Computed values

## LiAsF6 [Fm-3m]
r2SCAN meta-GGA results
formation energy: -2.57 eV per atom